formula & space group & theory & result \\
\hline
Mg6Ga2N & Fm-3m & r²SCAN & EFG Vzz (Mg) -2.08 ×10²¹ V/m²; asymmetry parameter η of the Mg EFG tensor 0.00; Mg NQCC (absolute value) 10.0 MHz; highest nuclear quadrupole resonance frequency of magnesium 3.00 MHz; EFG Vzz (Ga) 0.00 ×10²¹ V/m²; EFG Vzz (N) 0.00 ×10²¹ V/m² \\
orthorhombic ScMgPd2Al4 & Amm2, No. 38 & r²SCAN & EFG Vzz (Sc) 3.88 ×10²¹ V/m²; asymmetry parameter η of the Sc EFG tensor 0.94; Sc NQCC (absolute value) 20.6 MHz; highest nuclear quadrupole resonance frequency of scandium 4.00 MHz; EFG Vzz (Mg) -1.37 ×10²¹ V/m²; asymmetry parameter η of the Mg EFG tensor 0.86 \\
tetragonal Ta5Ru & P4/mmm, No. 123 & r²SCAN & EFG Vzz (Ru) -7.75 ×10²¹ V/m²; asymmetry parameter η of the Ru EFG tensor 0.00; Ru NQCC (absolute value) 86.1 MHz; highest nuclear quadrupole resonance frequency of ruthenium 25.8 MHz \\
Cs2AcU3O12 & R-3m & r²SCAN & EFG Vzz (Cs) 0.86 ×10²¹ V/m²; asymmetry parameter η of the Cs EFG tensor 0.00; Cs NQCC (absolute value) 0.071 MHz; highest nuclear quadrupole resonance frequency of cesium 0.015 MHz; EFG Vzz (Ac) 46.1 ×10²¹ V/m²; asymmetry parameter η of the Ac EFG tensor 0.00 \\
Yb2YSbO6 & P21/c & r²SCAN & EFG Vzz (Y) 3.42 ×10²¹ V/m²; asymmetry parameter η of the Y EFG tensor 0.43; EFG Vzz (Sb) -2.35 ×10²¹ V/m²; asymmetry parameter η of the Sb EFG tensor 0.88; Sb NQCC (absolute value) 30.9 MHz; highest nuclear quadrupole resonance frequency of antimony 8.32 MHz \\
tetragonal LaMgIn2Al & I-4m2, No. 119 & r²SCAN & EFG Vzz (La) 5.65 ×10²¹ V/m²; asymmetry parameter η of the La EFG tensor 0.00; La NQCC (absolute value) 28.2 MHz; highest nuclear quadrupole resonance frequency of lanthanum 6.03 MHz; EFG Vzz (Mg) -1.04 ×10²¹ V/m²; asymmetry parameter η of the Mg EFG tensor 0.00 \\
orthorhombic ZnBeI4 & I222, No. 23 & r2SCAN+rVV10 & EFG Vzz (Zn) -1.02 ×10²¹ V/m²; asymmetry parameter η of the Zn EFG tensor 0.05; Zn NQCC (absolute value) 3.01 MHz; highest nuclear quadrupole resonance frequency of zinc 0.901 MHz; EFG Vzz (Be) 0.05 ×10²¹ V/m²; asymmetry parameter η of the Be EFG tensor 0.14 \\
monoclinic Ho2CuB4O10 & P2_1/c, No. 14 & r2SCAN+U & EFG Vzz (Cu) -17.5 ×10²¹ V/m²; asymmetry parameter η of the Cu EFG tensor 0.47; Cu NQCC (absolute value) 93.1 MHz; highest nuclear quadrupole resonance frequency of copper 48.2 MHz \\
triclinic C26H40FeN2O2 & P-1, No. 2 & r2SCAN+rVV10 & EFG Vzz (N) -9.10 ×10²¹ V/m²; asymmetry parameter η of the N EFG tensor 0.05; N NQCC (absolute value) 4.50 MHz; highest nuclear quadrupole resonance frequency of nitrogen 3.42 MHz; EFG Vzz (Fe) 12.7 ×10²¹ V/m²; asymmetry parameter η of the Fe EFG tensor 0.04 \\
BaYSn2 & P4/mmm & r²SCAN & EFG Vzz (Ba) -3.03 ×10²¹ V/m²; asymmetry parameter η of the Ba EFG tensor 0.00; Ba NQCC (absolute value) 17.3 MHz; highest nuclear quadrupole resonance frequency of barium 8.65 MHz; EFG Vzz (Y) 7.03 ×10²¹ V/m²; asymmetry parameter η of the Y EFG tensor 0.00 \\
trigonal AcScIrO6 & P312, No. 149 & r²SCAN & EFG Vzz (Sc) 1.49 ×10²¹ V/m²; asymmetry parameter η of the Sc EFG tensor 0.04; Sc NQCC (absolute value) 7.95 MHz; highest nuclear quadrupole resonance frequency of scandium 1.70 MHz; EFG Vzz (Ac) -21.3 ×10²¹ V/m²; asymmetry parameter η of the Ac EFG tensor 0.01 \\
monoclinic In2SnBi3 & P2_1/m, No. 11 & r2SCAN+rVV10 & EFG Vzz (Sn) 9.39 ×10²¹ V/m²; asymmetry parameter η of the Sn EFG tensor 0.74 \\
monoclinic Au6Ga2Ge & C2/m, No. 12 & r²SCAN & EFG Vzz (Ga) 6.37 ×10²¹ V/m²; asymmetry parameter η of the Ga EFG tensor 0.17; Ga NQCC (absolute value) 26.4 MHz; highest nuclear quadrupole resonance frequency of gallium 13.2 MHz; EFG Vzz (Ge) -5.45 ×10²¹ V/m²; asymmetry parameter η of the Ge EFG tensor 0.53 \\
orthorhombic La2OTe2 & Ibam, No. 72 & r2SCAN+rVV10 & EFG Vzz (La) 16.9 ×10²¹ V/m²; asymmetry parameter η of the La EFG tensor 0.45; La NQCC (absolute value) 84.3 MHz; highest nuclear quadrupole resonance frequency of lanthanum 17.7 MHz; EFG Vzz (O) 1.01 ×10²¹ V/m²; asymmetry parameter η of the O EFG tensor 0.19 \\
monoclinic TiVS4 & C2/m, No. 12 & r2SCAN+rVV10 & EFG Vzz (Ti) -2.85 ×10²¹ V/m²; asymmetry parameter η of the Ti EFG tensor 0.58; Ti NQCC (absolute value) 17.0 MHz; highest nuclear quadrupole resonance frequency of titanium 3.52 MHz; EFG Vzz (V) 3.38 ×10²¹ V/m²; asymmetry parameter η of the V EFG tensor 0.17 \\
orthorhombic Y2GeSb & Cmcm, No. 63 & r2SCAN+rVV10 & EFG Vzz (Ge) -11.2 ×10²¹ V/m²; asymmetry parameter η of the Ge EFG tensor 0.16; Ge NQCC (absolute value) 53.3 MHz; highest nuclear quadrupole resonance frequency of germanium 8.87 MHz; EFG Vzz (Sb) 1.16 ×10²¹ V/m²; asymmetry parameter η of the Sb EFG tensor 0.27 \\